[r2SCAN] monoclinic Ag2BiO4 (C2/c): shear modulus = 40 GPa, Young's modulus = 109 GPa
[r2SCAN] tetragonal BaNi2AsP (I4mm): volume = 19.2 Å³ per atom
[DD-r²SCANH with spin-orbit coupling] orthorhombic Y2W3O12 (Pbcn): excess of the least direct gap over the band gap by DD-r2SCANH = 0.06 eV
[r²SCAN+U] rhombohedral NiAl2GeO6 (R3) (remark: the magnetic order is undecided): largest atomic moment = 1.68 μB, magnetisation = 0.26 T, lead of parallel spins over the best other order = -0.2 meV per magnetic atom